With r2SCAN+rVV10 with HSE06 band edges, we obtain for a substitutional Sm impurity at the Ag site in ordered AgInSe0.5S1.5 (C2, monoclinic) (remark: further charges may be stable; 4f levels left out) a (+/2+) thermodynamic transition level above the valence band edge of 1.27 eV, a (+/2+) thermodynamic transition level below the conduction band edge of 0.07 eV, a (0/+) thermodynamic transition level above the valence band edge of 1.33 eV and a (0/+) thermodynamic transition level below the conduction band edge of 0.02 eV.
Calculations on the point defect Pb_i in PbIBr (Pnma) with hybrid DFT (HSE06) (remark: further charges may be stable) yield a (2+/4+) thermodynamic transition level above the valence band edge of 0.11 eV, a (2+/4+) thermodynamic transition level below the conduction band edge of 3.14 eV, a (0/2+) thermodynamic transition level above the valence band edge of 2.24 eV and a (0/2+) thermodynamic transition level below the conduction band edge of 1.02 eV.